perovskite CeSrO3
functional: DD-PBE0 on r2SCAN+rVV10 geometries
calculated E_gap: 4.34 eV

Σ9 (5 5 11)/(1 1 13)[1-10] asymmetric tilt grain boundary in diamond-cubic Si
functional: GGA-PBEsol
remark: from thin grains and few k-points, so it can be tenths of an eV off; a lower structure may exist
calculated Eg: 0.64 eV

gas-phase dissociative electron attachment e⁻ + c-C4F6 → C4F5 (SMILES F[C]1C(F)=C(F)C1(F)F) + F⁻, parent molecule: hexafluorocyclobutene
functional: PBE0-D3(BJ)//ωB97X-D3(BJ)
remark: not checked against measurements
thermochemical threshold E_th(0 K): 1.57 eV

cubic Y2O3 [Ia-3], N-on-O substitution (N_O), charge +3, spin 1, about C1 symmetry, nucleus: Y with 5 O at 2.15 to 2.38 Å and 1 N at 2.45 Å, 2.45 Å from the atom with the most spin
functional: PBEsol on HSE06 geometries
remark: this charge is never the stable one
integrated spin magnetization in the atom's Voronoi volume: 0.031 electrons